scandium copper germanide (ScCuGe) (P31m, #157), tin-for-germanium substitution (next to 3 Cu and 6 Sc), 1 in 9
functional: PET-OMat-S (machine-learned potential)
substitution energy: 0.85 eV